| Formula | Space group | Theory | Result |
|---|---|---|---|
| GaSnSiN₃ | Cc | MACE-MPA-0 (machine-learned potential) | lowest zone-center optical phonon frequency (negative if imaginary) 77.02 cm⁻¹ |
| Ag₃FrS₂ | P3̄m1 | PBEsol | theoretical density 5.464 g/cm3; average nearest-neighbour interatomic distance 2.580 Å; a 5.836 Å; c-axis lattice parameter 6.292 Å; Ag-site bond length averaged over the 2 nearest neighbours 2.359 Å |
| Pd₄RuSc₅ | P4/mmm | r²SCAN+rVV10 | mean atomic volume 17 Å³/atom |
| Zr₂S₃ | C2/m | r2SCAN | density of states within about 0.2 eV of the Fermi energy 0.470 states/eV per atom |